Formula, Symmetry, Functional, Result
NiHI3, P-1, r2SCAN+U+rVV10, "calculated smallest direct band-gap energy E_g,dir 1.75 eV; calculated E_g (with SOC) 1.50 eV"
KSbSiS4, No. 14, r2SCAN+rVV10, convex hull distance ΔE_hull 0.0 meV/atom; E_coh 3.84 eV per atom; mass density 2.95 g/cc; E_form (SOC) -0.862 eV per atom